DFT results

Task: estimate the r²SCAN result for AsCdF6Rb [P312, no. 149].
Answer: m*_DOS (electrons) 15 m_e, effective density of states at the conduction band edge at room temperature 1.4e+21 cm^-3, energy difference between the first and second conduction bands 0.54 eV, effective hole mass 11 m_e, m*_DOS,h 15 m_e and VB effective density of states at room temperature 1.5e+21 cm^-3